When the reaction O-AlBr2* + H → O-AlBr* + HBr (ligand's removal by a hydrogen atom; following O-H* + AlBr3 → O-AlBr2* + HBr; the grafted Al is bonded to one O and one OH of the surface) on low-cristobalite SiO2(101) carrying 4.9 single (Q³) SiOH groups per 100 Å² (calculated in a cell of 1.63 square nanometers) is calculated with transition-state theory on r²SCAN+rVV10 (remark: not checked against measurements; the products lie above the transition state), the base-10 logarithm of the forward reaction rate (s⁻¹ per vacant site) for the gaseous reactant at 1 Torr and 100 °C is -4.4, the base-10 logarithm of the forward reaction rate (s⁻¹ per vacant site) for the gaseous reactant at 1 Torr and 200 °C is -2.4, the base-10 logarithm of the forward reaction rate (s⁻¹ per vacant site) for the gaseous reactant at 1 Torr and 300 °C is -1.1 and the base-10 logarithm of the forward reaction rate (s⁻¹ per vacant site) for the gaseous reactant at 1 Torr and 400 °C is -0.2.
We ran transition-state theory on RPBE//r²SCAN+rVV10 on the etch step (*Si)2(*SiH)SnF + HF(g) → (*Si)(*SiH)SnF2 + *SiH (HF breaking the Sn-Si back bond; Sn in place of the reacting Si atom) on H-Si(100) surface (2×1, 1 H on each dimer atom) (computational cell spanning 1.18 nm² in the surface plane) (remark: r2SCAN+rVV10 missed its lab check on barriers) and found that its base-10 logarithm of the reaction rate in s⁻¹ per unoccupied site, starting from the gaseous reactant at 1 Torr and 25 °C is -16.6, its base-10 logarithm of the reaction rate in s⁻¹ per unoccupied site, starting from the gaseous reactant at 1 Torr and 250 °C is -8.1, its base-10 logarithm of the reaction rate in s⁻¹ per unoccupied site, starting from the gaseous reactant at 1 Torr and 600 °C is -3.5, its decadic logarithm of the barrier-crossing rate constant in s⁻¹ from the adsorbed state at 25 °C is -10.1 and its decadic logarithm of the barrier-crossing rate constant in s⁻¹ from the adsorbed state at 250 °C is -0.2.